Computed values

Ti4Ag4Cu4Al3Ga (P-43m)
functional: PET-OMAD-S (machine-learned potential)
bulk elastic modulus: 126 GPa

Ag3VSSe3 (R3m), P substituting for S, 1 in 4
functional: WC
remark: doubtful
ΔE_sub: 1.47 eV